DFT results

Calculations on In2AlP3 (#156) with PET-OMat-S (machine-learned potential) yield a ΔH_f of -0.34 eV per atom.